Relaxed structures from a DFT study of the aqueous cleavage of the Ge-Si bond of Ge(OH)3-SiH3 (a cluster model of SiGe) by NH2O⁻; 3 further explicit waters

They can include metastable forms and fragments. Learned potentials proposed many of the starting structures.

The reactants' complex (1 Ge, 14 H, 1 N, 7 O and 1 Si atoms, charge -1, singlet), relaxed in B3LYP-D4 in a continuum of water:
24
pbc="F F F"
O -0.034 -2.074 -1.179
Ge 0.257 -0.286 -0.982
O 0.3 0.126 0.724
O 1.922 -0.103 -1.66
Si -1.327 0.954 -2.285
O 2.684 0.359 1.711
N 3.538 0.265 0.572
O -1.566 -1.043 2.138
O -2.482 -2.583 0.092
O -0.848 2.464 1.234
H -0.909 -2.316 -0.794
H 1.743 0.26 1.336
H 2.569 0.025 -0.904
H -1.315 0.474 -3.69
H -0.989 2.399 -2.257
H -2.682 0.753 -1.712
H 4.193 -0.5 0.764
H 4.101 1.121 0.563
H -0.841 -0.571 1.609
H -2.167 -0.34 2.425
H -3.187 -2.101 -0.367
H -2.244 -2.011 0.868
H -0.389 1.595 1.026
H -0.327 3.133 0.768

The products' complex (1 Ge, 14 H, 1 N, 7 O and 1 Si atoms, charge -1, singlet), relaxed in B3LYP-D4 in a continuum of water:
24
pbc="F F F"
O 0.493 1.036 -0.176
Ge 0.079 0.023 -1.625
O -1.521 0.985 -1.796
O 0.627 0.544 -3.285
Si -0.053 -1.524 2.35
O 1.734 -0.993 -1.39
N 2.627 -0.466 -0.408
O -3.119 1.295 0.405
O -0.857 2.352 1.756
O -0.832 -1.554 -1.545
H 1.404 0.721 0.076
H -2.584 1.141 -0.414
H 1.499 0.152 -3.452
H -1.352 -1.122 1.764
H -0.294 -2.462 3.477
H 0.66 -0.329 2.861
H 3.495 -0.223 -0.896
H -2.035 0.66 -2.549
H 2.859 -1.243 0.218
H -2.46 1.677 1.02
H -0.617 1.935 2.597
H 0.776 -2.201 1.325
H -0.332 1.863 1.07
H -0.195 -2.267 -1.382

An intermediate (1 Ge, 14 H, 1 N, 7 O and 1 Si atoms, charge -1, singlet), relaxed in B3LYP-D4 in a continuum of water:
24
pbc="F F F"
O -1.029 2.124 0.394
Ge -0.453 0.413 0.105
O -2.184 -0.283 0.547
O -0.634 -0.114 -1.636
Si 0.734 -0.827 1.771
O 1.425 1.121 -0.412
N 1.685 1.145 -1.817
O -0.639 -2.894 -1.646
O 1.609 3.588 0.481
O -2.364 -2.953 0.59
H -0.279 2.746 0.378
H -2.867 0.048 -0.055
H 0.181 0.245 -2.083
H -0.174 -1.503 2.735
H 1.63 0.086 2.525
H 1.562 -1.859 1.095
H 2.615 0.736 -1.949
H 1.767 2.129 -2.098
H -1.209 -3.048 -0.862
H -0.605 -1.911 -1.706
H 1.655 2.63 0.186
H 1.881 3.579 1.41
H -2.32 -1.955 0.615
H -1.988 -3.244 1.433

An intermediate (1 Ge, 14 H, 1 N, 7 O and 1 Si atoms, charge -1, singlet), relaxed in B3LYP-D4 in a continuum of water:
24
pbc="F F F"
O 0.116 -0.134 -1.959
Ge -0.882 -1.077 -0.848
O -2.504 -0.48 -0.521
O -1.096 -2.705 -1.504
Si 0.876 2.717 -0.566
O -0.058 -1.145 0.779
N 1.307 -1.602 0.717
O 1.496 -3.618 -1.233
O -0.423 1.028 2.429
O -2.471 1.881 0.784
H 0.399 0.764 -1.556
H -2.505 0.418 -0.083
H -0.218 -3.163 -1.544
H 1.802 3.844 -1.009
H 1.336 2.666 0.895
H -0.363 3.582 -0.32
H 2.066 -3.337 -1.966
H 1.885 -0.754 0.693
H -0.275 0.22 1.883
H 1.584 -2.9 -0.547
H 1.464 -2.027 1.635
H 0.272 1.641 2.131
H -1.798 1.634 1.467
H -2.013 2.549 0.245
